Simulation summary

an MFM capacitor at V = 0 (film: Pca21 Hf0.5Zr0.5O2 (001), both electrodes: TiN (111) with N termination) (8 cation planes thick, ordered alloy, rock-salt TiN strained to fit the film, abrupt single-domain model, polarization counted from cubic fluorite, with 1/2 H added for each outermost cation at its top interface, polarized away from the top interface, at the interface that the polarization points away from) was studied in r2SCAN+rVV10 (remark: not checked against measurements; an electrode reconstructed; the film reconstructed here), where its max. height of film O above the film's terminating cation layer equals 1.33 Å.